{"compound": "(111)-oriented cubic intermetallic Ti2NbSn surface", "space_group": "Fm-3m, #225", "method": "r2SCAN", "surface energy [J/m²]": 2.0}
{"compound": "hexagonal As (arsenic)", "space_group": "P63/mmc, #194", "method": "Meep, on r2SCAN+D4 with the gap of HSE06", "WGP ER (λ = 193 nm) [dB]": 24.9, "wire-grid polarizer transmittance at 193 nm [%]": 31}